At the r²SCAN on r²SCAN+rVV10 geometries level, Y on the Zr sublattice at the 180° domain boundary on (100) in polar orthorhombic ZrO₂ (Pca2_1, No. 29) (with the tetragonal pattern kept and the polar layers in register, charge -1, defect at (0, 0, 0) of the non-polar parent's cell, one defect per 51 Å² of wall, wall moving with oxygen staying in its cation tetrahedron) (remark: not checked against measurements; depends on the cell's width) shows a barrier to domain-wall motion in the defect-free reference, same wall area of 0.182 eV.

According to LAK on r²SCAN geometries, an O atom (bonded to 4 In; 3.12 Å from the defect) at an O vacancy holding one H (charge -1; as H on metal; the missing O was bonded to 2 In and 1 Ga; nearest metals In at 1.7 Å, In at 1.8 Å, In at 2.1 Å, In at 3.0 Å and In at 3.6 Å) in amorphous In-Ga-Zn oxide (In:Ga:Zn = 4:1:1) (remark: such values missed their lab check; a learned potential made the glass; it may ionize in a larger cell; metals trap two of the electrons, and in HSE06 such forms are almost never as stable as charge +1) has a ¹⁷O QCC (C_Q) of -2.98 MHz.

According to r²SCAN on r²SCAN+rVV10 geometries, a Cl atom (bonded to Ta) of intact adsorbed TaCl5 on pristine TiN (100) facet (coverage 0.86 per nm²) has a Bader atomic charge q(Cl) in the electronic ground state of -0.61 e.

According to RPBE//r²SCAN+rVV10, the reaction Al(acac)2* + F* + Hacac(g) → Al(acac)3* + HF(g) at a top Al atom (originally bonded to 3 F and 3 O) on fluorinated α-Al₂O₃(0001) with 10.2 F/nm² (in a rebuilt form of the surface, 1.37 nm² cell) (remark: not checked against measurements; a state may be metastable; crowded by its periodic images; the starting site has a lower form; the surface has many rebuilt forms, and lower ones may exist) has a ligand-uptake reaction energy of 1.71 eV.